Computed values

According to r2SCAN+rVV10, Cu substituting for Pd (4-fold site) in Sr2Pd3ZnSi4 (C222) (1 in 9) has an electronic density of states near the Fermi level (within about 0.4 eV) of 0.374 states/eV per atom.
According to HSEsol, a neutral Va_Nb center in tetragonal AlNb2 (No. 140) (24-atom cell) has an electronic density of states near the Fermi level (within about 0.4 eV) of 0.538 states/eV per atom.
According to HSE06 hybrid DFT, Fe3PtNi4 (Cmmm) has an electronic density of states near the Fermi level (within about 0.4 eV) of 0.289 states/eV per atom, a degree of spin polarisation around EF of -26.55 % and a maximum local spin moment of 3.487 μ_B.
According to HSE06 hybrid DFT, Ni substituting for Ir in IrPtSn4 (P4/mmm) (1 in 4) has an electronic density of states near the Fermi level (within about 0.4 eV) of 0.253 states/eV per atom.